First-principles data

| compound | symmetry | method | longitudinal speed of sound in a polycrystal [km/s] | transverse speed of sound in a polycrystal [km/s] | elastic Debye temperature [K] | expt. |
|---|---|---|---|---|---|---|
| TaW | Pm3̄m, No. 221 | PET-OMat-S (machine-learned potential) | 4.276 | 1.928 | 251.3 | - |
| simple cubic Sb | - | PET-OMAD-S (machine-learned potential) | 3.820 | 2.088 | 226.5 | Sb (R-3m): longitudinal speed of sound = 3.14 km/s (298 K), transverse speed of sound = 1800 m/s (295 K); Sb (rhombohedral, R-3m): Debye temperature = 200 K (298 K, calorimetric) |